DFT results

PuAsTe (space group P4/nmm) by WC -> magnetic moment 1.58 μB per atom
La2Pd6In (space group P-3m1) by SevenNet-0 (machine-learned potential) -> formation energy -0.73 eV per atom